First-principles data

magnesium zinc tin oxide (MgZnSnO₄) (space group Imma, #74), (001) surface
functional: DFT (r2SCAN)
surface energy: 1.5 J/m2

ruthenium boride (Ru₇B₃) (space group P6₃mc, #186)
functional: DFT (PBEsol)
bulk modulus B_0: 325 GPa

Co4OsAl (space group C2/m), (101) surface
functional: DFT (r2SCAN)
work function φ: 4.9 eV

Ta₇Nb₈C₁₆Bi (space group P1̄, #2), (312) surface
functional: DFT (r2SCAN)
work function φ: 3.5 eV

calcium bismuth oxide (Ca₂Bi₁₀O₁₇) (space group P1, #1)
functional: hybrid DFT (HSE06)
calculated energy gap: 3.5 eV

braunite Mn₇SiO₁₂
functional: r2SCAN+U
calculated energy gap: 0.6 eV

Sn7Ge16WO48 (space group C2), (010) surface
functional: DFT (r2SCAN)
surface energy: 0.9 J/m2

Ca-Ni-In compound CaNiIn₂ (space group Cmcm, #63)
functional: DFT (r2SCAN)
mean E_vac for a set of vacancies: 1.23 eV

Mg-Ni-Al compound MgNi₁₂Al₃ (space group P4/mmm, #123)
functional: DFT (r2SCAN)
mass density: 7.54 g cm⁻³
energy above the lowest-energy combination of other phases: 24 meV atom⁻¹
E_coh per atom: 4.60 eV atom⁻¹
D(E_F): 0.50 per eV per atom

Ga₄GeSb₂Se (space group I4̄2m, #121)
functional: hybrid DFT (HSE06)
calculated energy gap: 0.7 eV

strontium zinc tin selenide (SrZnSnSe₄) (space group Ama2, #40)
functional: hybrid DFT (HSE06)
calculated E_g (direct): 2.68 eV
calculated E_g (with SOC): 2.56 eV
lab value: SrZnSnSe4 (orthorhombic): band gap = 1.82 eV

Ho6OsO12 (space group R-3)
functional: r2SCAN+rVV10
conduction-band effective mass: 5.17 m0